DFT results

| formula | space group | system | functional | remark | result |
|---|---|---|---|---|---|
| α-quartz SiO2 | P3221 | vacancy of O next to interstitial H, charge +1, C1 symmetry, local vibrational mode: the highest of 2 found about its light atoms, mainly a stretch of Si-H | HSE06 at r2SCAN's lattice | further local modes may be missing | harmonic wavenumber 2329 cm-1 |
| amorphous InGaZnO₄ with a low mass density of 4.75 g cm⁻³ | - | Ga atom (bonded to 4 O; 3.49 Å from the defect) at interstitial H (charge -1; as H on metal; nearest metals Ga at 1.5 Å, In at 3.0 Å, Ga at 3.2 Å, Ga at 3.4 Å and Ga at 3.5 Å) | HSE06 on r2SCAN geometries | such values missed their lab check; a learned potential made the glass; usually not the lowest form at this charge | ⁷¹Ga quadrupole coupling C_Q (eQV_zz/h) 8.5 MHz |